Calculated properties

Calculations on Mo migration by the vacancy mechanism in MnP-type NiSi (Pnma) (path: the lowest for long-range travel along one line, on Ni's site, paired with a vacancy of Ni) with RPBE (remark: not checked against measurements) yield a migration energy ΔE_m of 2.22 eV.

With r2SCAN+rVV10, we obtain for a pseudomorphic Pd film on the bare ZrN(100) surface (2-layer film) a vacuum level relative to the Fermi level of 5.06 eV, a nearest-neighbor distance from the first layer to substrate N of 2.10 angstrom, a QTAIM (Bader) charge per atom of the first layer of -0.29 e, an absolute Hirshfeld spin moment per atom of the top layer of 0.00 μ_B and an ε_d − E_F (top layer) of -1.24 eV.

Calculations on the gas-phase reaction InI2 → InI + I with a collision-limit estimate on PBE0-D3(BJ) (remark: not checked against measurements) yield a log10 of the upper-bound first-order rate constant (s⁻¹) in the high-pressure limit at 200 °C of 3.1, a log10 of the upper-bound first-order rate constant (s⁻¹) in the high-pressure limit at 300 °C of 5.2 and a log10 of the upper-bound first-order rate constant (s⁻¹) in the high-pressure limit at 400 °C of 6.7.

Calculations on the Rh_Zr defect in monoclinic ZrO2 (P21/c) (spin magnetic moments of 2 and 1 μB in charge states +1 and 0, respectively) with DFT (r2SCAN) (remark: the host also self-traps holes; such energies were too low in their lab check) yield a vertical optical ionization energy, hole to the valence band, initial charge state +1 of 1.35 eV.

With r2SCAN-D4//ωB97X-D3(BJ), we obtain for the gas-phase dissociation SiEtF3 → SiEtF2 + F (remark: not checked against measurements) a bond dissociation energy at 0 K of 6.87 eV.

Calculations on the loss of one H atom from adsorbed CH3CH2CHC to the Ru(0001) surface, leaving CH2CH2CHC* and H* with harmonic transition-state theory on RPBE//rev-vdW-DF2 yield a 200 °C forward rate constant, log10(k/s⁻¹) of 4.2, a 300 °C forward rate constant, log10(k/s⁻¹) of 5.6, a 400 °C forward rate constant, log10(k/s⁻¹) of 6.6 and a log10 of the backward rate constant in site⁻¹ s⁻¹ at 300 °C and unit coverages of 7.4.

With detailed balance with unit sticking on rev-vdW-DF2, we obtain for AlH2(Me-amd) adsorbed on Ir(111) (Me-amd: N,N'-dimethylacetamidinate) (remark: this method missed its lab check on binding energies; a bond is so stretched that an adsorbate may be little more than its pieces) a log10 k_des(200 °C) in s⁻¹ of -25.7, a log10 k_des(300 °C) in s⁻¹ of -18.2 and a log10 k_des(400 °C) in s⁻¹ of -13.0.

With HSE06-D3(BJ)//r2SCAN+rVV10, we obtain for the reaction C3H7Cl2Si* + H2O → C3H8Cl2OSi + H* at a full inhibitor layer of trichloro(propyl)silane (bound by Si(nPr)Cl3 + H* → SiC3H7Cl2* + HCl; 2.6 per nm²) on amorphous Si3N4 with 4.3 NH2 and 4.3 NH per nm² (1.16 nm² cell) (remark: r2SCAN+rVV10 missed its lab check on layers' densities and losses; its edge-sharing tetrahedra may be unusually reactive; one patch of a glass that a learned potential made; the slab has a lower form) a reaction energy to the adsorbed products, relative to the separated reactants of -0.48 eV, a reaction energy between isolated reactants and isolated products of 0.38 eV and an energy cost of desorbing the volatile by-product of 0.86 eV.

Calculations on a Ga atom (neighbours O at 1.81, 1.82, 1.84 and 1.93 Å; nearest metal Ga at 2.90 Å; 2.45 Å from the defect) at interstitial H (charge +1; as a hydroxyl; nearest metals Ga at 2.5 Å, Zn at 2.5 Å, Ga at 2.7 Å, Ga at 3.4 Å and In at 3.4 Å) in amorphous InGaZnO4 cooled from the melt at 270 K/ps with r2SCAN ΔSCF (remark: not checked against measurements; a learned potential made the glass; without the cell's charged background, about 0.2 eV higher per unit of positive charge) yield a ΔBE(Ga 2p) relative to the Ga mean in the defect-free film of 0.54 eV.

Calculations on the reaction O-[C5H13O2Si]* + MoF6 → O-MoF5* + [C5H13O2Si]F at a full inhibitor layer of trimethoxy(propyl)silane (bound by Si(nPr)(OMe)3 + H* → SiC5H13O2* + CH4O; 2.8 per nm²), less one molecule per cell, on amorphous SiO2 surface bearing 4.1 OH groups per nm² (surface cell area 1.45 nm²) with rev-vdW-DF2//r2SCAN+rVV10 (remark: not checked against measurements; one patch of a glass that a learned potential made; the separated products may be too high; the slab has a lower form) yield a reaction energy between isolated reactants and isolated products of 0.04 eV.

With PBE0-D3(BJ), we obtain for gaseous Se(NMe2)2 a central-atom-to-ligand Se-N distance of 1.828 angstrom, an IAO atomic charge at the Se center of 0.43 e and a central-atom Se charge from Bader charge analysis of 0.74 e.

Calculations on the Ta_i defect in m-HfO2 (spin magnetic moments of 1 and 0 μB in charge states -2 and -3, respectively) with hybrid DFT (HSE06) (remark: one charge is never the lowest (negative U); the carrier changes its orbital on the way; such barriers missed their lab check, and real ones can be far lower) yield a height of the crossing point above the initial-state minimum in the configuration coordinate diagram, electron capture at q = -2 of 0.17 eV and a Marcus barrier height for electron trapping at the defect with charge -2 of 0.11 eV.

Calculations on dissociative electron attachment to gas-phase HfCl4(AsH3) yielding Cl⁻ and HfCl3(AsH3) with B2GP-PLYP-D3(BJ)//ωB97X-D3(BJ) (remark: not checked against measurements) yield a thermochemical onset at 0 K of 1.67 eV.

Calculations on the aqueous conversion of [CoCl5(H2O)]²⁻ (octahedral, singlet) to [CoCl5(H2O)]²⁻ (octahedral, quintet) with r2SCAN-D4/SMD//B3LYP-D4 with no outer waters (remark: not checked against measurements; a closed shell was kept, though an open one is lower; a species may have a lower form) yield a ΔG°(25 °C) of 0.8 kJ/mol.

With r2SCAN ΔSCF on r2SCAN+rVV10 geometries, we obtain for a surface Al atom (bonded to 6 Ni and 4 Al, and to O of the adsorbate; 0.1 Å above the adsorbate-free surface's top heavy atom; one of 4 alike) beside reacted O2 (split into 2 × O (on Al and Ni)) on bare NiAl(110) (coverage 1.08 per nm²) (remark: its lab check passed, but had no case like this; its calibration, in a metal, may not carry over; other products may be lower) an Al 2p3/2 core-level binding energy relative to E_F (calibrated against one experimental peak) of 72.71 eV.

Calculations on gaseous Mo(CO)⁺ (sextet, cation of: carbonylmolybdenum) with ωB97X-D3(BJ) yield a zero-point vibrational energy (ZPVE) of 0.193 eV.